Computed values

Formula & Space group & Case & Method & Magnetic moment per atom [μ_B/atom] \\
\hline
FeO & P42/mmc & on the lattice of CuO & r2SCAN+SOC & 2.0 \\